Simulation summary

According to r2SCAN+rVV10, sodium rhenium molybdenum oxide (Na2ReMoO6) (#148) (+1.2% shear strain between [1-100] and [0001]) has a density of states N(E) averaged over approximately EF ± 0.2 eV of 0.273 states/eV per atom.
At the PBEsol level, silver mercury gallium sulfide (AgHg2GaS4) (#31) shows a volumetric mass density of 6.282 g/cm³, a ⟨dNN⟩ of 2.391 Å, a cell length a of 8.097 Å, a b-axis lattice constant of 6.955 Å, a cell parameter along the c axis of 6.638 Å and an average of the 4 shortest interatomic distances from the Hg site of 2.550 Å.